Simulation summary

Σ21 (111) twist grain boundary in fcc Ag
functional: PBEsol + Landauer transport
remark: the same calculation in r2SCAN missed its lab check
resistance–area product (RA): 0.0997 fΩ m²
average probability of electron reflection: 7.91 %
G/A (Landauer): 0.7933 ×10¹⁵ S/m²

the (44-83) twin boundary in WC-type TaN
functional: r2SCAN + Landauer transport
remark: this method missed its lab check on pure metals' clean boundaries; a lower structure may exist; sensitive to the cell, as the crystal has few channels
resistance–area product (RA): 73.0 fΩ m²
average probability of electron reflection: 71.1 %
G/A (Landauer): 0.009738 ×10¹⁵ S/m²

junction between the nitrogen-terminated (111) face of rock-salt TaN and the (111) face of face-centered cubic rhodium, bottom-up sequence, lattice matching 3:4 (surface cells), largest strain 0.1%, in-plane rotation of close-packed rows 30° per successive crystal
functional: LAK + Landauer transport
remark: the same calculation in r2SCAN missed its lab check on sharp joins of pure metals; an idealized interface; a layer is distorted or partly rebuilt
resistance–area product (RA): 14.1 fΩ m²
mode-averaged reflection probability of electrons injected from the bottom TaN electrode: 95.9 %
mean electron reflectance for downward incidence from the upper Rh: 96.9 %
G/A (Landauer): 0.06823 ×10¹⁵ S/m²

Σ19 (32-50)[0001] symmetric tilt grain boundary in hcp Zr
functional: LAK + Landauer transport
remark: the same calculation in r2SCAN missed its lab check; a lower structure may exist; may depend on the cell's size; the boundary changed form in its last relaxation
resistance–area product (RA): 2.75 fΩ m²
average probability of electron reflection: 56.6 %
G/A (Landauer): 0.2061 ×10¹⁵ S/m²

Σ83 (119)[1-10] symmetric tilt grain boundary in rock-salt TiC
functional: LAK + Landauer transport
remark: the same calculation in r2SCAN missed its lab check on pure metals' clean boundaries; a lower structure may exist
resistance–area product (RA): 7.67 fΩ m²
average probability of electron reflection: 70.5 %
G/A (Landauer): 0.09190 ×10¹⁵ S/m²

Σ81 (778)[1-10] symmetric tilt grain boundary in bcc Ta
functional: LAK + Landauer transport
remark: the same calculation in r2SCAN missed its lab check; a lower structure may exist; may depend on the cell's size
resistance–area product (RA): 1.27 fΩ m²
average probability of electron reflection: 67.4 %
G/A (Landauer): 0.5327 ×10¹⁵ S/m²

the bcc V(110) / fcc Ir(111) junction, listed from the bottom up, matched at 15:14 surface cells, strained by up to 1.8%, close-packed rows parallel
functional: PBEsol + Landauer transport
remark: the same calculation in r2SCAN missed its lab check; an idealized interface; its magnetic state is unsure
resistance–area product (RA): 0.692 fΩ m²
mean electron reflection probability for incidence from the lower V: 60.9 %
mean electron reflectance for downward incidence from the upper Ir: 55.1 %
G/A (Landauer): 0.8387 ×10¹⁵ S/m²

the L10 TiAl(101) / 7 atomic planes of N-terminated rock-salt TiN(111) / L10 TiAl(101) junction, listed from the bottom up, matched at 2:4:2 surface cells, strained by up to 4%, close-packed rows parallel, the two leads aligned
functional: PBEsol + Landauer transport
remark: the same calculation in r2SCAN missed its lab check on sharp joins of pure metals; an idealized interface; its magnetic state is unsure
resistance–area product (RA): 2.06 fΩ m²
average probability of electron reflection: 64.2 %
G/A (Landauer): 0.3120 ×10¹⁵ S/m²